Formula & Symmetry & System & Theory & Remark & Result \\
\hline
Heusler TiCo2Al & Fm-3m & V substituting for Co, 1 in 16 & r²SCAN & doubtful & a-axis length 5.830 Å; mean dopant–neighbour distance over the 8 closest atoms 2.579 Å; volume change per atom 1.589 % \\
orthorhombic Ga$_{5}$AlAs$_{4}$Sb$_{2}$ & Pmm2, No. 25 & P at the Sb position ($\mathrm{P_{Sb}}$) (next to 2 Al and 2 Ga), 12.5% P & rev-vdW-DF2 & - & theoretical energy gap between occupied and unoccupied states 0.156 eV \\
orthorhombic H$_{2}$HgNBr & Pmma, No. 51 & - & DD-RSH-CAM & - & theoretical energy gap 4.22 eV \\
Ti$_2$ZnMnO$_6$ & R3, no. 146 & In on the Zn site, 1 out of 4 & r²SCAN & doubtful: the run may have ended in a false, metastable or unconverged electronic or spin state & total magnetization of the cell 21 μ_B \\